Computed values

When Ag_{i} in YAG (Y3Al5O12) is calculated with DFT-HSE06 (remark: a lower state may be missing; less sure for a partly filled d or f shell; the host's gap may be too narrow; this method missed its lab check), the E(3+/2+) - E_VBM is 0.86 eV, the E_CBM - E(3+/2+) is 5.43 eV, the E(2+/+) - E_VBM is 1.30 eV and the E_CBM - E(2+/+) is 4.99 eV. When the etch step *GeF2 + *O + HF(g) + HF(g) → *GeF2-F + *O-H + HF(g) (HF splitting its H-F bond over GeF2 and O, with a second HF as the proton's relay) on fluorinated rutile GeO2(110) (5.6 nm⁻² terminal F, 5.6 nm⁻² bridging F) (at a site with one Ge that starts bonded to O at 1.84, O at 1.84, O at 1.86, O at 1.86, F at 1.92 and F at 1.92 Å, 1.07 nm² cell) is calculated with rev-vdW-DF2//r2SCAN+rVV10 (remark: not checked against measurements; other bonds change too; sensitive to the slab's thickness), the overall energy barrier (largest increase from any state to a subsequent one, including desorption) is 2.17 eV.